Simulation summary

formula; space group; case; theory; remark; theoretical band gap E_g [eV]; lab value
strontium calcium hafnium oxide (SrCaHf2O6); P4/mmm, No. 123; lattice fixed to that of SrPbHf2O6; r2SCAN; -; 4.28; -
ruthenium iridium oxide (Ru2IrO6); P-3m1, No. 164; biaxially strained by -0.8% in the (0001) plane; HSEsol+SOC; -; 0.00; -
InAl4BAs6; Cm, No. 8; -; MN15; -; 2.41; -
Ti3ZrC4; Cmmm; -; HSE06; -; 0.00; -
GeClF3; Cmc21, No. 36; under an applied pressure of 4 GPa; PBE0; -; 6.95; -
MgGa2SiAs4; Fmm2, No. 42; -; PBEsol; -; 0.69; -
Te2SeSO8; Cm, No. 8; uniaxially strained by -2.4% along [100]; HSE06; -; 4.18; -
Ti2CrIr2NiIn2; P-4m2, No. 115; -; r2SCAN; doubtful; 0.00; -
Mn2RuSn intermetallic; F-43m, No. 216; +−+− spin arrangement; r2SCAN; -; 0.00; -
strontium platinum germanide (SrPtGe3); I4mm, No. 107; -; vdW-DF-cx; -; 0.00; band gap 0 eV (BaNiSn3 type, a metal, no gap)
K2PbBr4; C2/m; -; PBE0; -; 4.46; -
HfFe2Pd9 intermetallic; P4/mmm, No. 123; -; PBEsol+DMFT; -; 0.00; -